DFT results

* dehydrated a-SiO₂ (strained, exposed Si sites, 1.4 free OH nm⁻²), C atom (in C2H5O; bonded to 2 H, O and C) of reacted Si(OEt)4 (split into C6H15O3Si (on O) and C2H5O (on Si)), adsorbed at an areal density of 0.69/nm²: r2SCAN on r2SCAN+rVV10 geometries (remark: one small patch, and a learned potential made the glass; the surface is metastable, as it has a lower form; other products may be lower) initial-state Bader charge of C (no core hole) 0.51 e, Bader charge of C with the core hole (hole charge included) -0.54 e, screening electrons gained by the adsorbate with the core hole (Bader count, which overstates charge transfer) 0.10
* Si(100)-(2×1):H,OH with one of each on every dimer and all OH along the same edge of the row, C atom (in C5H2F6O2; bonded to H and 2 C) of reacted hexafluoroacetylacetone (enol) (inserted into a surface Si-Si bond), adsorbed at an areal density of 0.85/nm²: r2SCAN on r2SCAN+rVV10 geometries (remark: other products may be lower) initial-state Bader charge of C (no core hole) 0.05 e, Bader charge of C with the core hole (hole charge included) -1.19 e, screening electrons gained by the adsorbate with the core hole (Bader count, which overstates charge transfer) 0.21
* amorphous Al₂O₃ with 7.2 OH groups/nm², C atom (bonded to H and 2 C; C-C 1.38 to 1.43 Å; one of 4 alike) of intact adsorbed MgCp2, adsorbed at an areal density of 0.90/nm²: r2SCAN on r2SCAN+rVV10 geometries (remark: one small patch, and a learned potential made the glass; the surface is metastable, as it has a lower form; partly dissociated, with a bond stretched by over 18%; a bond of the surface opens) initial-state Bader charge of C (no core hole) -0.11 e, Bader charge of C with the core hole (hole charge included) -1.25 e, screening electrons gained by the adsorbate with the core hole (Bader count, which overstates charge transfer) 0.13, initial-state ΔBE(C 1s) range across like atoms (max − min) 0.20 eV
* bare Ru(0001) surface, C atom (in C11H13Hf; bonded to H, 2 C and Hf; one of 8 alike) of reacted HfCp2Me2 (split into C11H13Hf (on Ru) and CH3 (on Ru)), adsorbed at an areal density of 0.99/nm²: r2SCAN on r2SCAN+rVV10 geometries (remark: other products may be lower; a charge-transfer final state, so the main line may lie higher) Bader charge of C with the core hole (hole charge included) -1.28 e, screening electrons gained by the adsorbate with the core hole (Bader count, which overstates charge transfer) 0.83
* hydroxylated monoclinic HfO2(-111), with 2.3 terminal OH and 2.3 bridging OH per nm², C atom (in C2F3O2; bonded to 2 O and C) of the adsorbed product of the step OH* + CF3COOH → O2CCF3* + H2O, coverage 0.76 per nm²: r2SCAN on r2SCAN+rVV10 geometries (remark: the product may have lower forms) initial-state Bader charge of C (no core hole) 1.77 e